compound; space group; theory; plasma frequency [eV]; rms Fermi velocity [×10⁵ m/s]; resistivity times mean free path [×10⁻¹⁶ Ω m²]; lowest plasma frequency [eV]; highest plasma frequency [eV]; resistivity times mean free path along best axis [×10⁻¹⁶ Ω m²]
Sr3TlBi2; Immm; r2SCAN+rVV10; 1.95; 6.50; 85.4; 0.54; 3.26; 30.8
La2Pd3Ge4Si; P-4m2; r2SCAN meta-GGA; 3.92; 5.43; 18.7; 2.52; 4.45; 15.1
Nb3Rh2Ir; P4/mmm; r2SCAN meta-GGA; 7.21; 6.33; 6.31; 6.81; 7.40; 5.88
YScTeS; R3m; r2SCAN meta-GGA; 1.15; 3.07; 122; 0.85; 1.27; 103